According to HSE, the point defect Ni$_{i}$ in 4H-carborundum (4H polytype, charge +1, spin 1/2, about Cs symmetry, nucleus: Ni with 4 C at 1.90 to 2.07 Å and 6 Si at 2.22 to 2.37 Å, part of the defect and with the most spin) (remark: transition-metal guests' couplings missed their lab check; much of the isotropic part may be the PAW potential's error; the orbital term is left out, and may be large) has a ⁶¹Ni A-tensor principal value (smallest in magnitude) of -15.2 MHz, a ⁶¹Ni principal hyperfine coupling constant of intermediate magnitude of -22.4 MHz, a principal component of A(⁶¹Ni) with the largest absolute value of 166 MHz and a core spin-polarization part of the ⁶¹Ni Fermi contact interaction of 58.2 MHz. At the HSE level, the point defect Ni$_{i}$ in wurtzite gallium mononitride in No. 186 (charge +2, spin 1, about C3v symmetry, nucleus: Ni with 6 N at 2.08 to 2.33 Å and 6 Ga at 2.29 to 2.63 Å, part of the defect and with the most spin) (remark: transition-metal guests' couplings missed their lab check; much of the isotropic part may be the PAW potential's error; the orbital term is left out, and may be large) shows a ⁶¹Ni A-tensor principal value (smallest in magnitude) of 60.6 MHz, a ⁶¹Ni principal hyperfine coupling constant of intermediate magnitude of 60.6 MHz, a principal component of A(⁶¹Ni) with the largest absolute value of 71.8 MHz and a core spin-polarization part of the ⁶¹Ni Fermi contact interaction of 73.4 MHz.